First-principles data

PBE+U run on Ag4Cr3NiO8 in #10 finished: heat of formation = -1.36 eV per atom
DFT-PBEsol run on MoVS4 in #187 (remark: doubtful: it includes the strain energy of another functional's geometry) finished: heat of formation = -0.99 eV per atom
MACE-MPA-0 (machine-learned potential) run on TlGaSeTe in #38 finished: heat of formation = -0.48 eV per atom
DFT-PBE run on TaMoS4 in #187 (remark: doubtful: it includes the strain energy of another functional's geometry) finished: heat of formation = -1.02 eV per atom
DFT (LDA) run on SnZr2WTe8 in #156 (remark: doubtful: it includes the strain energy of another functional's geometry) finished: heat of formation = -0.38 eV per atom
DFT-PBE run on ordered Zr0.5Hf0.5O2 in #115 finished: heat of formation = -3.47 eV per atom
revPBE run on GeSiCSn in #156 (remark: doubtful: it includes the strain energy of another functional's geometry) finished: heat of formation = 0.52 eV per atom
DFT-PBE run on Y3Sc5N8 in #35 (remark: doubtful: it includes the strain energy of another functional's geometry) finished: heat of formation = -1.78 eV per atom
MACE-MPA-0 (machine-learned potential) run on PbZrS3 in #99 finished: heat of formation = -1.00 eV per atom
DFT-PBEsol run on RuCo2Si6 in P-3m1 finished: heat of formation = -0.48 eV per atom
PET-OMat-S (machine-learned potential) run on TiCoNi2Si4 in #6 finished: heat of formation = -0.39 eV per atom
PET-MAD-S 1.6+D3(BJ) (machine-learned potential) run on In3AsSb2 in #44 finished: heat of formation = -0.25 eV per atom